Calculated properties

According to r2SCAN meta-GGA, Y3Ga5O4 (C2) has an average Ga-site bond length (3 nearest neighbors) of 2.582 angstrom.